First-principles data

## Cs2HfTe3O12 (R-3m)
r²SCAN results
hole mass (in the ab plane): 5.9 m_e
hole mass (along c): 1.5 m_e

## triclinic Cu2PS5 (P1)
r2SCAN+rVV10 results
mean electron effective mass: 1.10 electron masses

## Ta2FeNiSn2 (I-42d)
r²SCAN results
bulk over shear modulus: 1.90
longitudinal sound speed: 5.12 km/s
transverse sound speed: 2.85 km/s
mean sound speed: 3.17 km/s
Debye temperature: 364 K
minimum lattice thermal conductivity: 0.89 W/(m K)

## ScRu6P4 (P-6m2)
r²SCAN results
interband ε2 (0.5 eV): 28
interband ε2 (0.75 eV): 36
interband ε2 (1 eV): 36
interband ε2 (1.25 eV): 29
interband ε2 (1.5 eV): 32
interband ε2 (2 eV): 24

## orthorhombic RbAgMnSe2 (Cmme)
r2SCAN+rVV10 shifted to the HSE06 gap results
refractive index at 589 nm (along a): 2.66
refractive index at 589 nm (along b): 2.48
refractive index at 589 nm (along c): 2.54

## tetragonal SrCa (P4/mmm)
r²SCAN results
interband ε2 (0.5 eV): 38
interband ε2 (0.75 eV): 21
interband ε2 (1 eV): 19
interband ε2 (1.25 eV): 18
interband ε2 (1.5 eV): 9.8
interband ε2 (2 eV): 3.7

## cubic Pu3Pb (Pm-3m)
r²SCAN results
interband ε2 (3 eV): 15
interband ε2 (5 eV): 8.7

## orthorhombic Rh6ZnGa5 (Cmmm)
r²SCAN results
elastic constant (C11): 339 GPa
elastic constant (C12): 146 GPa
elastic constant (C13): 153 GPa
elastic constant (C22): 338 GPa
elastic constant (C23): 152 GPa
elastic constant (C33): 329 GPa

## β-titanium(IV) hydrogen phosphate
r2SCAN+rVV10 shifted to the HSE06 gap results
refractive index at long wavelengths: 1.73
electronic permittivity: 3.00
refractive index at 589 nm: 1.77
birefringence at long wavelengths: 0.055
birefringence at 589 nm: 0.063
Abbe number: 28

## monoclinic MgCoAs2O7 (P21/c)
r2SCAN+U results
quadrupole coupling size (Co): 85.4 MHz
highest NQR line (Co): 17.4 MHz

## Y4Ni2Ru (C2/m)
r²SCAN results
colour CIELAB (L*): 77
colour CIELAB (a*): -1
colour CIELAB (b*): -1
colour CIELAB (C*): 1

## C32H32N6O2 (P-1)
r2SCAN+rVV10 shifted to the HSE06 gap results
refractive index at long wavelengths: 1.75
electronic permittivity: 3.07
refractive index at 589 nm: 1.80
birefringence at long wavelengths: 0.159
birefringence at 589 nm: 0.176
Abbe number: 23

## trigonal Rb3SrNp2O9 (P3m1), 237Np Mössbauer resonance
r²SCAN results
mean isomer shift against NpAl2: -69 mm/s

## orthorhombic FrAgThTe3 (Cmcm)
r2SCAN+rVV10 results
electrons per atom (filled shells, Ag 4d): 9.9
band centre from the valence band top (filled shells, Ag 4d): -3.90 eV
electrons per atom (filled shells, Th 6d): 2.4
electrons per atom (filled shells, Th 5f): 0.6
band centre from the valence band top (filled shells, Th 5f): -0.98 eV
electrons per atom (filled shells, Te 5s): 1.7

## tetragonal Rb2CuHgF6 (I4/mmm)
r²SCAN results
site moments (Cu): 0.75 μB

## orthorhombic CaZr2TeO8 (Cmmm)
HSE results
calculated band gap: 3.9 eV

## orthorhombic CsBa(BH4)3 (P21212)
r2SCAN shifted to the HSE06 gap results
refractive index at 589 nm (along a): 1.62
refractive index at 589 nm (along b): 1.62
refractive index at 589 nm (along c): 1.63

## orthorhombic ErFeB4 (Pbam)
r²SCAN results
remark: metallic, and in good metals electrons carry most of the heat
bulk over shear modulus: 1.05
longitudinal sound speed: 7.71 km/s
transverse sound speed: 5.00 km/s
mean sound speed: 5.48 km/s
Debye temperature: 775 K
minimum lattice thermal conductivity: 2.2 W/(m K)

## Ba2GaNbO6 (R-3m)
r²SCAN results
electron mass (in the ab plane): 1.6 m_e
electron mass (along c): 7.4 m_e

## triclinic RbPuSiS4 (P-1)
r2SCAN+rVV10 results
mean electron effective mass: 9.60 electron masses

## Pd5Au2In (I4/mmm)
r²SCAN results
mean Bader basin volume (Pd): 15.8 Å³
mean Bader basin volume (Au): 17.4 Å³
mean Bader basin volume (In): 14.4 Å³

## HfZr2Ni2Pd2As4 (Pm)
r²SCAN results
nearest neighbours (Ni–As): 2.36 Å
nearest neighbours (Pd–As): 2.50 Å
nearest neighbours (Hf–As): 2.59 Å
nearest neighbours (Zr–As): 2.72 Å

## monoclinic NaLiSi2O5·2H2O (C2/c)
r²SCAN results
shear modulus: 39.4 GPa
Young's modulus: 94.7 GPa
Poisson ratio: 0.20
density: 2.26 g/cm³
hydrostatic bulk modulus: 51.9 GPa
universal anisotropy index: 0.46
measured: density = 2.24 g/cm³ (silinaite)

## orthorhombic NiPd3Te2 (Ibam)
r²SCAN results
electrons per atom (filled shells, Te 5p): 4.1
band centre from the Fermi level (filled shells, Te 5p): -4.59 eV